Computed values

At the r2SCAN+rVV10 level, Nb3Te2 (space group I4/mmm, no. 139) shows a net magnetization of 0.00 μB per atom.
According to r2SCAN+rVV10, CsRb2BP2 (space group C2/c, no. 15) has a net magnetization of 0.00 μB per atom.
According to r2SCAN+rVV10, Co3Ni13 (space group Im-3m) has a net magnetization of 0.94 μB per atom.
According to hybrid DFT (HSE06), Ga2Si2O7 (space group C2/c, no. 15) has a net magnetization of 0.00 μB per atom.
At the r2SCAN+rVV10 level, CaCe(PO4)2 (space group I-4m2, no. 119) shows a net magnetization of 0.00 μB per atom.
According to DFT (r2SCAN), FeAsS (space group P21/c) has a net magnetization of 0.00 μB per atom.
According to DFT (r2SCAN), Hf2S (space group P63/mmc, no. 194) has a net magnetization of 0.00 μB per atom.
At the DFT (r2SCAN) level, Hf2CP (space group P63/mmc) shows a net magnetization of 0.00 μB per atom.
According to rev-vdW-DF2, ZrSb (space group Cmcm) has a net magnetization of 0.00 μB per atom.
At the DFT (r2SCAN) level, Li2Pt3Ge (space group P4332, no. 212) shows a net magnetization of 0.00 μB per atom.
According to DFT (r2SCAN), Rh5Pt4 (space group I4/mmm, no. 139) (remark: the magnetic order is undecided) has a net magnetization of 0.44 μB per atom.
At the DFT (r2SCAN) level, Sc10Ge3Te3 (space group P-62m, no. 189) shows a net magnetization of 0.20 μB per atom.